When interstitial Rh in monoclinic HfO2 [P21/c] (in its lowest form at each charge) is calculated with r2SCAN (remark: the supercell may bias an open shell's anisotropy; not checked against measurements), the lowest principal value of the elastic dipole (positive if it expands the crystal) (charge +2, Fermi level at the valence band top) is 3.1 eV, the middle principal value of the elastic dipole (positive if it expands the crystal) (charge +2, Fermi level at the valence band top) is 12.6 eV and the highest principal value of the elastic dipole (positive if it expands the crystal) (charge +2, Fermi level at the valence band top) is 17.7 eV.
We ran r2SCAN on carbon incorporated on the arsenic sublattice neighboring tellurium incorporated on the arsenic sublattice in zinc-blende GaAs (lowest formation energy configuration for each q) and found that its lowest principal value of the elastic dipole (positive if it expands the crystal) (charge 0) is -7.1 eV, its middle principal value of the elastic dipole (positive if it expands the crystal) (charge 0) is -7.0 eV and its highest principal value of the elastic dipole (positive if it expands the crystal) (charge 0) is -5.7 eV.
We ran HSE06 on gold incorporated on the gallium sublattice in cubic GaP (lowest formation energy configuration for each q) (remark: not checked against measurements) and found that its lowest principal value of the elastic dipole (positive if it expands the crystal) (charge -1, Fermi level at the valence band top) is -2.7 eV, its middle principal value of the elastic dipole (positive if it expands the crystal) (charge -1, Fermi level at the valence band top) is 3.3 eV and its highest principal value of the elastic dipole (positive if it expands the crystal) (charge -1, Fermi level at the valence band top) is 3.3 eV.
We ran r2SCAN on interstitial argon in cubic BAs (in the energetically most favorable arrangement on its migration route) (remark: not checked against measurements) and found that its lowest principal value of the elastic dipole (positive if it expands the crystal) (charge 0) is 9.5 eV, its middle principal value of the elastic dipole (positive if it expands the crystal) (charge 0) is 10.6 eV and its highest principal value of the elastic dipole (positive if it expands the crystal) (charge 0) is 50.2 eV.
We ran DD-r2SCAN on fluorine incorporated on the nitrogen sublattice neighboring manganese incorporated on the gallium sublattice in wurtzite GaN (lowest formation energy configuration for each q) (remark: not checked against measurements) and found that its lowest principal value of the elastic dipole (positive if it expands the crystal) (charge -1, Fermi level at the valence band top) is 4.1 eV, its middle principal value of the elastic dipole (positive if it expands the crystal) (charge -1, Fermi level at the valence band top) is 8.8 eV and its highest principal value of the elastic dipole (positive if it expands the crystal) (charge -1, Fermi level at the valence band top) is 19.2 eV.
When N on O's site next to N on O's site in HfZrO4 [Pc] (an ordered alloy, in its lowest form at each charge) is calculated with r2SCAN (remark: the spin is unsure; not checked against measurements), the lowest principal value of the elastic dipole (positive if it expands the crystal) (charge +2, Fermi level at the valence band top) is 5.8 eV, the middle principal value of the elastic dipole (positive if it expands the crystal) (charge +2, Fermi level at the valence band top) is 9.5 eV and the highest principal value of the elastic dipole (positive if it expands the crystal) (charge +2, Fermi level at the valence band top) is 16.2 eV.
We ran HSEsol on Be on Al's site next to Be on Al's site in zinc-blende AlAs [F-43m] (in its lowest form at each charge) (remark: not checked against measurements) and found that its lowest principal value of the elastic dipole (positive if it expands the crystal) (charge 0) is -14.5 eV, its middle principal value of the elastic dipole (positive if it expands the crystal) (charge 0) is -4.7 eV and its highest principal value of the elastic dipole (positive if it expands the crystal) (charge 0) is -0.5 eV.
When aluminum incorporated on the silicon sublattice neighboring aluminum incorporated on the silicon sublattice in β-Si₃N₄ (lowest formation energy configuration for each q) is calculated with r2SCAN (remark: the supercell may bias an open shell's anisotropy; not checked against measurements), the lowest principal value of the elastic dipole (positive if it expands the crystal) (charge -1, Fermi level at the valence band top) is 13.6 eV, the middle principal value of the elastic dipole (positive if it expands the crystal) (charge -1, Fermi level at the valence band top) is 14.0 eV and the highest principal value of the elastic dipole (positive if it expands the crystal) (charge -1, Fermi level at the valence band top) is 17.3 eV.
When bismuth on a lattice site neighboring nitrogen on a lattice site in diamond cubic Si (lowest formation energy configuration for each q) is calculated with HSE06, the lowest principal value of the elastic dipole (positive if it expands the crystal) (charge 0) is -12.5 eV, the middle principal value of the elastic dipole (positive if it expands the crystal) (charge 0) is -12.5 eV and the highest principal value of the elastic dipole (positive if it expands the crystal) (charge 0) is 8.5 eV.
We ran HSE06 on C on B's site next to C on B's site in BN [F-43m] (in its lowest form at each charge) (remark: not checked against measurements) and found that its lowest principal value of the elastic dipole (positive if it expands the crystal) (charge 0) is -5.8 eV, its middle principal value of the elastic dipole (positive if it expands the crystal) (charge 0) is 11.7 eV and its highest principal value of the elastic dipole (positive if it expands the crystal) (charge 0) is 12.2 eV.
We ran HSE06 on hafnium incorporated on the aluminum sublattice neighboring titanium incorporated on the aluminum sublattice in wurtzite AlN (lowest formation energy configuration for each q) (remark: not checked against measurements) and found that its lowest principal value of the elastic dipole (positive if it expands the crystal) (charge +1, Fermi level at the valence band top) is 13.1 eV, its middle principal value of the elastic dipole (positive if it expands the crystal) (charge +1, Fermi level at the valence band top) is 16.9 eV and its highest principal value of the elastic dipole (positive if it expands the crystal) (charge +1, Fermi level at the valence band top) is 18.4 eV.
When molybdenum incorporated on the indium sublattice neighboring an indium-site vacancy in bixbyite In₂O₃ (lowest formation energy configuration for each q) is calculated with r2SCAN (remark: not checked against measurements), the lowest principal value of the elastic dipole (positive if it expands the crystal) (charge 0) is -3.6 eV, the middle principal value of the elastic dipole (positive if it expands the crystal) (charge 0) is -0.5 eV and the highest principal value of the elastic dipole (positive if it expands the crystal) (charge 0) is 1.6 eV.
When niobium incorporated on the tin sublattice neighboring zinc incorporated on the tin sublattice in rutile SnO₂ [P4₂/mnm, #136] (lowest formation energy configuration for each q) is calculated with HSEsol (remark: the supercell may bias an open shell's anisotropy; not checked against measurements), the lowest principal value of the elastic dipole (positive if it expands the crystal) (charge +1, Fermi level at the valence band top) is -1.3 eV, the middle principal value of the elastic dipole (positive if it expands the crystal) (charge +1, Fermi level at the valence band top) is -0.5 eV and the highest principal value of the elastic dipole (positive if it expands the crystal) (charge +1, Fermi level at the valence band top) is 3.7 eV.
We ran DD-r2SCAN on nitrogen incorporated on the oxygen sublattice neighboring nitrogen incorporated on the oxygen sublattice in zircon-type ZrSiO₄ (lowest formation energy configuration for each q) (remark: not checked against measurements) and found that its lowest principal value of the elastic dipole (positive if it expands the crystal) (charge 0) is -5.1 eV, its middle principal value of the elastic dipole (positive if it expands the crystal) (charge 0) is 5.2 eV and its highest principal value of the elastic dipole (positive if it expands the crystal) (charge 0) is 10.0 eV.
We ran HSEsol on tin incorporated on the gallium sublattice neighboring zinc incorporated on the gallium sublattice in beta-Ga₂O₃ (lowest formation energy configuration for each q) (remark: the pair may not be bound; the supercell may bias an open shell's anisotropy; not checked against measurements) and found that its lowest principal value of the elastic dipole (positive if it expands the crystal) (charge +2, Fermi level at the valence band top) is 10.0 eV, its middle principal value of the elastic dipole (positive if it expands the crystal) (charge +2, Fermi level at the valence band top) is 14.6 eV and its highest principal value of the elastic dipole (positive if it expands the crystal) (charge +2, Fermi level at the valence band top) is 16.0 eV.
We ran r2SCAN on hafnium incorporated on the silicon sublattice neighboring interstitial sodium in α-quartz SiO₂ [P3₂21, #154] (lowest formation energy configuration for each q) (remark: not checked against measurements) and found that its lowest principal value of the elastic dipole (positive if it expands the crystal) (charge +1, Fermi level at the valence band top) is 2.1 eV, its middle principal value of the elastic dipole (positive if it expands the crystal) (charge +1, Fermi level at the valence band top) is 7.2 eV and its highest principal value of the elastic dipole (positive if it expands the crystal) (charge +1, Fermi level at the valence band top) is 16.0 eV.
When interstitial cobalt in monoclinic ZrO₂ [P2₁/c, #14] (in the energetically most favorable arrangement on its migration route) is calculated with PBEsol (remark: a rival form or path lies close; the supercell may bias an open shell's anisotropy; not checked against measurements), the lowest principal value of the elastic dipole (positive if it expands the crystal) (charge +3, Fermi level at the valence band top) is 0.2 eV, the middle principal value of the elastic dipole (positive if it expands the crystal) (charge +3, Fermi level at the valence band top) is 6.6 eV and the highest principal value of the elastic dipole (positive if it expands the crystal) (charge +3, Fermi level at the valence band top) is 13.1 eV.
We ran HSE06 on Mg on C's site next to S on C's site in C [Fd-3m] (in its lowest form at each charge) and found that its lowest principal value of the elastic dipole (positive if it expands the crystal) (charge +1, Fermi level at the valence band top) is 16.8 eV, its middle principal value of the elastic dipole (positive if it expands the crystal) (charge +1, Fermi level at the valence band top) is 58.8 eV and its highest principal value of the elastic dipole (positive if it expands the crystal) (charge +1, Fermi level at the valence band top) is 58.8 eV.
We ran HSE06 on aluminum incorporated on the silicon sublattice neighboring a carbon-on-silicon antisite in 3C-SiC (lowest formation energy configuration for each q) (remark: not checked against measurements) and found that its lowest principal value of the elastic dipole (positive if it expands the crystal) (charge -1, Fermi level at the valence band top) is -10.0 eV, its middle principal value of the elastic dipole (positive if it expands the crystal) (charge -1, Fermi level at the valence band top) is -9.3 eV and its highest principal value of the elastic dipole (positive if it expands the crystal) (charge -1, Fermi level at the valence band top) is -7.9 eV.
We ran r2SCAN on interstitial Fe in theta-Al2O3 [C2/m] (in the lowest form on its migration path) (remark: the supercell may bias an open shell's anisotropy; not checked against measurements) and found that its lowest principal value of the elastic dipole (positive if it expands the crystal) (charge +1, Fermi level at the valence band top) is 10.1 eV, its middle principal value of the elastic dipole (positive if it expands the crystal) (charge +1, Fermi level at the valence band top) is 15.5 eV and its highest principal value of the elastic dipole (positive if it expands the crystal) (charge +1, Fermi level at the valence band top) is 20.9 eV.
When Ga on Mg's site next to N on O's site in MgO [Fm-3m] (in its lowest form at each charge) is calculated with HSE06 (remark: not checked against measurements), the lowest principal value of the elastic dipole (positive if it expands the crystal) (charge 0) is 0.6 eV, the middle principal value of the elastic dipole (positive if it expands the crystal) (charge 0) is 2.5 eV and the highest principal value of the elastic dipole (positive if it expands the crystal) (charge 0) is 2.5 eV.
When a gallium-on-antimony antisite in GaSb-I (lowest formation energy configuration for each q) is calculated with DD-r2SCAN (remark: not checked against measurements), the lowest principal value of the elastic dipole (positive if it expands the crystal) (charge -1, Fermi level at the valence band top) is -7.3 eV, the middle principal value of the elastic dipole (positive if it expands the crystal) (charge -1, Fermi level at the valence band top) is -1.3 eV and the highest principal value of the elastic dipole (positive if it expands the crystal) (charge -1, Fermi level at the valence band top) is -1.3 eV.
When aluminum incorporated on the silicon sublattice neighboring interstitial hydrogen in Si₂N₂O [Cmc2₁, #36] (lowest formation energy configuration for each q) is calculated with HSEsol (remark: the pair may not be bound; not checked against measurements), the lowest principal value of the elastic dipole (positive if it expands the crystal) (charge -2, Fermi level at the valence band top) is 3.2 eV, the middle principal value of the elastic dipole (positive if it expands the crystal) (charge -2, Fermi level at the valence band top) is 14.6 eV and the highest principal value of the elastic dipole (positive if it expands the crystal) (charge -2, Fermi level at the valence band top) is 16.6 eV.
When yttrium incorporated on the germanium sublattice neighboring interstitial hydrogen in hexagonal GeO₂ (lowest formation energy configuration for each q) is calculated with DD-r2SCAN (remark: not checked against measurements), the lowest principal value of the elastic dipole (positive if it expands the crystal) (charge 0) is 0.2 eV, the middle principal value of the elastic dipole (positive if it expands the crystal) (charge 0) is 3.7 eV and the highest principal value of the elastic dipole (positive if it expands the crystal) (charge 0) is 11.6 eV.